r²SCAN+rVV10 with HSE06 band edges gives the monolayer WSi2N4/osmium (10-10) interface (remark: this method failed a lab check: a barrier's change between two contacts, against spectra) an electron barrier of 1.132 eV and a hole barrier of 1.562 eV.